First-principles data

Calculations on an Al atom (in C2H6Al; bonded to 2 C, and to 2 O of the surface) of reacted AlMe3 (split into C2H6Al (on Al and O) and CH3 (on Al)) on clean surface of Al₂O₃ in the amorphous phase (areal coverage of 0.90 per square nanometer) with r²SCAN on r²SCAN+rVV10 geometries (remark: one small patch, and a learned potential made the glass; other products may be lower) yield a Bader effective charge of aluminum in the ground state of 2.37 e, a Bader charge on core-ionised Al, counting the hole's positive charge of 2.56 e and an extra electrons in the adsorbate's Bader volumes with the core hole relative to the ground state (overestimate of charge transfer) of 0.28.

With r²SCAN on r²SCAN+rVV10 geometries, we obtain for a surface Al atom (bonded to 3 N, and to Cl of the adsorbate; 0.1 Å below the adsorbate-free surface's top heavy atom) beside reacted SiCl4 (split into Cl3Si (on Al and N) and Cl (on Al)) on pristine AlN (101̄0) facet (areal coverage of 1.08 per square nanometer) (remark: other products may be lower) a Bader effective charge of aluminum in the ground state of 2.38 e and a Bader charge on core-ionised Al, counting the hole's positive charge of 2.65 e.

Calculations on a surface Al atom (bonded to 6 Ni and 3 Al, and to N of the adsorbate; 0.2 Å above the adsorbate-free surface's top heavy atom) beside intact adsorbed SiH2(NMe2)2 on bare NiAl(110) (coverage 1.08 per nm²) with r²SCAN on r²SCAN+rVV10 geometries yield a Bader effective charge of aluminum in the ground state of 1.78 e and a Bader charge on core-ionised Al, counting the hole's positive charge of 0.35 e.